Computed values

tetragonal Cs$_2$AgGeBr$_5$Cl [I4mm] by DFT (LDA) => average DOS within approximately ±0.2 eV of the Fermi level 0.113 states/eV per atom